With PET-OMat-S (machine-learned potential), we obtain for a nitrogen-for-carbon substitution (NC) in Al2CS in R3m, No. 160 (under -2% of biaxial strain in the (0001) plane (on the ordered crystal's own axes), 1 in 7) a substitution energy of -2.18 eV.